{"compound": "Co2PdNi", "space_group": "P-6m2", "system": "(11-20) surface, 7.7 Å film", "method": "DFT-PBEsol", "theoretical bandgap [eV]": 0.00}
{"compound": "orthorhombic Ca2Ti2S3O3", "space_group": "Fmm2", "method": "GW (G₀W₀@HSE06)", "theoretical bandgap [eV]": 2.28}
{"compound": "orthorhombic CaH2F4(010) surface", "space_group": "Fddd", "system": "film thickness 10.1 Å", "method": "DFT (LDA)", "theoretical bandgap [eV]": 6.95}
{"compound": "monoclinic Sc6GeTe5(010) surface", "space_group": "C2/m", "system": "film thickness 18.3 Å", "method": "HSEsol", "theoretical bandgap [eV]": 0.00}
{"compound": "MnCo3", "space_group": "R-3m", "system": "(0001) surface, 3.9 Å film", "method": "DFT-r2SCAN", "theoretical bandgap [eV]": 0.00}
{"compound": "tetragonal RuZn4Cd2", "space_group": "I4/mmm", "method": "DFT-r2SCAN", "theoretical bandgap [eV]": 0.00}
{"compound": "Co2Pt2NiAl", "system": "(110)-cut slab, ~8 Å thick, outermost Al replaced by Cu", "method": "DFT (LDA)", "theoretical bandgap [eV]": 0.00}
{"compound": "orthorhombic Ag2SiS3", "space_group": "Cmc21", "method": "DFT-HSE06", "theoretical bandgap [eV]": 2.44}
{"compound": "monoclinic CoCu3", "space_group": "C2/m", "method": "DFT-PBEsol", "theoretical bandgap [eV]": 0.00}
{"compound": "SrZn2Al5", "space_group": "Immm", "system": "(010) surface, 14.6 Å film", "method": "vdW-DF", "theoretical bandgap [eV]": 0.00}
{"compound": "YbCuSb2", "space_group": "P4/nmm", "method": "HISS", "theoretical bandgap [eV]": 0.00}
{"compound": "Hf2TaSn2Se10", "space_group": "C2/m", "system": "sheet, 2 layers", "method": "DFT-PBEsol", "theoretical bandgap [eV]": 0.00}
{"compound": "tetragonal Mg3Au4Zn(110) surface", "space_group": "P4/mmm", "system": "film thickness 6.9 Å", "method": "DFT-HSE06", "theoretical bandgap [eV]": 0.00}
{"compound": "tetragonal Ru2Al3(110) surface", "space_group": "I4/mmm", "system": "film thickness 4.3 Å", "method": "DFT-PBEsol", "theoretical bandgap [eV]": 0.00}
{"compound": "monoclinic MnAgIn2SeS3", "space_group": "Cm", "method": "DFT-r2SCAN", "theoretical bandgap [eV]": 0.00}
{"compound": "orthorhombic GaAl4P4As", "space_group": "Imm2", "method": "DFT-HSE06", "theoretical bandgap [eV]": 2.03}
{"compound": "monoclinic CoNi2Sn4", "space_group": "C2/m", "method": "DFT (LDA)", "theoretical bandgap [eV]": 0.00}
{"compound": "KScO2", "space_group": "P63/mmc", "system": "(11-20) surface, 6.4 Å film", "method": "HSE12", "theoretical bandgap [eV]": 4.05}
{"compound": "monoclinic Mg2ZnCdS4", "space_group": "Cm", "method": "DFT-HSE06", "theoretical bandgap [eV]": 3.43}
{"compound": "orthorhombic Pd5PtGe3", "space_group": "Amm2", "method": "DFT-r2SCAN", "theoretical bandgap [eV]": 0.00}
{"compound": "monoclinic Y3Sc2", "space_group": "C2/c", "method": "DFT-PBEsol", "theoretical bandgap [eV]": 0.00}
{"compound": "Pt3Cu2", "space_group": "P4/m", "system": "(110) surface, 4.3 Å film", "method": "rev-vdW-DF2", "theoretical bandgap [eV]": 0.00}
{"compound": "orthorhombic WReSSe3", "space_group": "Pmn21", "method": "HSE03+SOC", "theoretical bandgap [eV]": 0.00}
{"compound": "tetragonal Cs2CdF4", "space_group": "I4/mmm", "method": "DFT-HSE06", "theoretical bandgap [eV]": 6.08}
{"compound": "orthorhombic Ti6Ru5Ir(001) surface", "space_group": "Immm", "system": "film thickness 19.4 Å", "method": "HISS", "theoretical bandgap [eV]": 0.00}
{"compound": "orthorhombic TiMo3(010) surface", "space_group": "Cmmm", "system": "film thickness 9.0 Å", "method": "r2SCAN+SOC", "theoretical bandgap [eV]": 0.00}
{"compound": "tetragonal NbRu5Si4", "space_group": "P4/mmm", "method": "r2SCAN+rVV10", "theoretical bandgap [eV]": 0.00}
{"compound": "SrAl2Te4", "system": "(100)-cut slab, about 12 Å thick, orientation given in the ordered crystal's axes, with selenium in place of the outermost tellurium", "method": "HSEsol", "theoretical bandgap [eV]": 2.64}
{"compound": "CsRb2Mg12As9", "space_group": "Cmmm", "method": "DFT (LDA)", "theoretical bandgap [eV]": 1.21}
{"compound": "orthorhombic Mg2CdS2Se", "space_group": "Cmc21", "method": "DFT-PBEsol", "theoretical bandgap [eV]": 2.28}
{"compound": "TlSe-type InGaSe2(100) surface", "system": "film thickness 12.1 Å", "method": "DFT-HSE06", "theoretical bandgap [eV]": 0.00}
{"compound": "hexagonal Mg6AuBi2", "space_group": "P-62m", "method": "DFT-HSE06", "theoretical bandgap [eV]": 0.00}